{"compound": "Sc3InAlN5", "space_group": "I4mm", "method": "SCAN", "computed band gap [eV]": 0.75}